Computed values

formula, system, functional, remark, average Cl–In ICOHP of added Cl bonded to 2 In [eV], "avg. Cl-In bond order from ICOBI, added Cl on 2 In"
initially bare In2O3(111) slab in the bixbyite structure with 0.6 O/nm² removed and 2 Cl added in place of each, cell area 1.78 nm², r2SCAN+rVV10, from a provisional projection, -2.87, 0.40